First-principles data

DFT (PBEsol) predicts that monoclinic Al1 Ge1 P1 Sr2 (space group P2_1/m) has a formation energy per atom of -0.73 eV/atom.
DFT (PBEsol) predicts that a (110)-oriented surface of monoclinic As1 N2 S2 Y6 (space group C2/m) (slab thickness = 5.3 Å) has a vacuum work function of 2.90 eV.
DFT-LDA gives a (11-20)-oriented surface of hexagonal Au1 Si1 Y1 (space group P6_3mc) (slab thickness = 10.6 Å) (remark: doubtful) a vacuum work function of 4.30 eV.
r2SCAN meta-GGA predicts that neutral antisite copper on the cobalt sublattice (next to 9 Co and 3 Cu) in monoclinic Ag1 Co2 Cu1 (space group Cm) (cell size N_atoms = 36) has a density of states within about 0.4 eV of the Fermi energy of 0.595 states/eV per atom, a degree of spin polarisation around EF of -56.73 %, a net magnetic moment of the simulation cell (spin only) of 31.46 μ_B and a maximum site-projected spin moment of 2.014 μ_B.